Calculated properties

Q: What does r²SCAN+rVV10 give for the (111) surface of MgBa3O in Pm-3m (terminated by a half layer of O, with Ba3Mg beneath)?
A: The electron work function is 2.88 eV.

Task: estimate the r²SCAN result for C on N's site next to Ga on Al's site in wurtzite AlN in P63mc (remark: C_N–Ga_Al(+5) may not be converged).
Answer: trap level Et − Ev (+5/+1) -0.34 eV

Q: What does r²SCAN with HSE06 band edges give for a W-for-At substitution (W_At) in GeAt4O12 in P-1 (Wyckoff position 2i (0.49, 0.78, 0.73))?
A: The zero-phonon transition energy for hole capture by the q = -1 defect is 1.87 eV, the relaxation energy for hole capture in charge state -1 is 0.82 eV, the average phonon energy ⟨ħω⟩ for hole trapping at a defect of charge -1 is 47 meV, the lower-bound estimate of the Huang–Rhys parameter S for hole trapping in charge state -1 is 17.5, the classical hole capture barrier (q = -1) is 0.34 eV and the PL band maximum ħω_max for radiative capture of a VBM hole in charge state -1 is 1.05 eV.

Task: estimate the HSE result for the (111) surface of half-Heusler HfRhSb in F-43m (ending in Hf over Rh, from the bulk band edges).
Answer: CBM depth below vacuum 2.53 eV

Task: estimate the r²SCAN+rVV10 result for the (100) surface of NaCl-type BaTe (BaTe-terminated, with BaTe beneath).
Answer: half the trace of the surface stress tensor (tensile positive) 0.5 N/m

Q: What does r²SCAN with HSE06 band edges give for the Ga vacancy (V_Ga) in tetragonal double perovskite GaSr2SbO6 (at the allowed chemical potentials that minimize its formation energy)?
A: The energy of defect formation with the Fermi level at the gap centre is 4.55 eV.

Q: What does HSE give for a vacancy of Si next to interstitial O in β-Si3N4 in P63/m (remark: v_Si–O_i(-1) can rearrange into a lower defect; v_Si–O_i can rearrange into a lower defect; v_Si can rearrange into a lower defect)?
A: The binding energy Eb (positive if bound) for V_Si (q = -1) + O_i (q = 0) → (V_Si–O_i) (q = -1) is 2.36 eV.

Q: What does HSE give for the (010) surface of MnMgSi2O6 in C2/c (MgO2-terminated, with MnO2 beneath, from the bulk band edges)?
A: The CBM depth below vacuum is 2.52 eV.

Q: What does HSE give for the C–Zn complex (C_Al–Zn_Al) in corundum (Al2O3)?
A: The trap level Et − Ev (+3/+2) is 0.21 eV, the trap depth Ec − Et (+3/+2) is 7.90 eV, the trap level Et − Ev (+2/+1) is 0.55 eV, the trap depth Ec − Et (+2/+1) is 7.55 eV, the trap level Et − Ev (+1/0) is 1.08 eV and the trap depth Ec − Et (+1/0) is 7.02 eV.

Task: estimate the r²SCAN result for the neutral vanadium vacancy (Vac_V) in V2CaO6 in C2/m (V-rich limit).
Answer: formation energy before relaxation 17.23 eV and change in total magnetic moment 1 μ_B

Q: What does r²SCAN+U+rVV10 give for MnCeLi2Cl8 in P2/m?
A: The formation energy is -1.98 eV per atom.

Task: estimate the r²SCAN with HSE06 band edges result for a Sr-for-Cs substitution (Sr_Cs) in beta-Cs2I4O11 (4e (0.37, 0.25, 0.43), μi from equilibrium with the host's decomposition phases).
Answer: energy of defect formation with the Fermi level at the gap centre 1.94 eV